formula & symmetry & case & method & remark & mean electron mass [electron masses] \\
\hline
monoclinic Ca$_3$Hf$_2$N$_6$Sn & C2/m & - & vdW-DF & - & 0.44 \\
monoclinic ordered In$_{0.2}$Al$_{0.8}$As$_{0.2}$Sb$_{0.2}$P$_{0.6}$ & Cm & - & DFT-r2SCAN & doubtful & 0.35 \\
monoclinic Hf$_3$S$_8$Sn & P2/m & isolated sheet, thickness 1 layer & HSE06+D3(BJ) & - & 0.33 \\
orthorhombic HNSr & Cmcm & - & DFT-r2SCAN & - & 0.33 \\
orthorhombic AuBr$_4$CuI$_2$Rb$_2$ & Fmmm & - & DFT (LDA) & - & 0.46 \\
monoclinic ordered Sc$_2$Te$_{0.5}$Se$_{2.5}$ & C2 & - & DFT-PBEsol & doubtful & 1.15 \\
monoclinic Cs$_2$GeSeTe & P2$_1$/m & - & DFT-r2SCAN & - & 0.32 \\
monoclinic ordered W$_{0.4}$Mo$_{0.6}$S$_{1.2}$Se$_{0.8}$ & Cm & isolated sheet, thickness 1 layer & GLLB-SC & - & 0.44 \\
tetragonal AuInTe$_2$ & I$\bar{4}$2m & - & r2SCAN+SOC & - & 0.27 \\
orthorhombic AsCa$_2$MgSb & Cmc2$_1$ & - & DFT-r2SCAN & - & 0.34 \\
SnWMoS6 & Cm & - & mBEEF & - & 1.08 \\
trigonal Pb$_2$SSe$_2$Sn & P$\bar{3}$m1 & - & HISS & doubtful & 0.14 \\
monoclinic FInSe & C2/m & - & DFT (LDA) & - & 0.20 \\
rhombohedral SSb$_2$Te$_2$ & R$\bar{3}$m & isolated sheet, layer count 2 & DFT (LDA) & - & 0.08 \\
trigonal C$_6$FeN$_6$Sn$_2$ & P$\bar{3}$ & isolated sheet, layer count 2 & r2SCAN+D3(BJ) & - & 1.81 \\
orthorhombic AlCsH$_2$ & Cmcm & - & DFT-HSE06 & - & 0.33 \\
monoclinic Li$_2$MnO$_6$Te & C2 & - & OFR2 & doubtful & 1.13 \\
RbSeO4F & P-1 & - & DFT-PBEsol & - & 2.83 \\
CsIBrF & I4/mmm & - & mTASK & - & 0.51 \\
Ga3SSeTe & Cm, no. 8 & nanosheet, 2-layer slab & r2SCAN+D3(BJ) & doubtful & 0.21 \\
monoclinic Ag$_4$BiCa$_4$Sb$_3$ & Pm & - & DFT-HSE06 & - & 0.46 \\
orthorhombic zinc diphosphide & Pna2$_1$ & - & WC & - & 0.52 \\
MgBe2Te3 & Cc & - & HISS & - & 0.35 \\
tetragonal BiCa$_2$OSbSr$_2$ & I4mm & - & DFT (LDA) & - & 0.17 \\